First-principles data

r2SCAN meta-GGA predicts that Ti2SiGe (Cmmm) has a unit-cell edge length a of 3.656 Å, a unit-cell edge length b of 4.404 Å, a c-axis length of 7.552 Å, a density of 5.365 g/cm3 and a nearest-neighbor distance averaged over all atoms of 2.604 Å. r2SCAN meta-GGA predicts that ScZrNi2 (Amm2) has a unit-cell edge length a of 4.177 Å, a unit-cell edge length b of 3.306 Å, a c-axis length of 9.494 Å, a density of 6.424 g/cm3 and a nearest-neighbor distance averaged over all atoms of 2.617 Å.